First-principles data

With DFT (r2SCAN), we obtain for FeMoSi2 [P2_1, monoclinic] a magnetization M of 0.00 μB per atom.
Calculations on the (210) surface of YThSi2 [P21/m] with DFT (r2SCAN) (remark: on (210)) yield a dissociative adsorption barrier of gas-phase N2 (r2SCAN) of 0.00 eV.
Calculations on As16La21Te8 [P-3m1, trigonal] with r2SCAN+rVV10 yield a mean atomic volume of 32.7 Å³ per atom.
Calculations on C4K4NiPt [P-3m1, trigonal] with r2SCAN+rVV10 yield an enthalpy of formation of -0.03 eV per atom.